Computed values

Crystal  Symmetry  Functional  Field gradient Vzz (Ga) [×10²¹ V/m²]  Field gradient's asymmetry (Ga)  Quadrupole coupling size (Ga) [MHz]  Highest NQR line (Ga) [MHz]  Field gradient Vzz (As) [×10²¹ V/m²]  Field gradient's asymmetry (As)
orthorhombic K₃Ga₂As₂  No. 71  r²SCAN+rVV10  7.86  0.58  32.5  17.1  8.99  0.30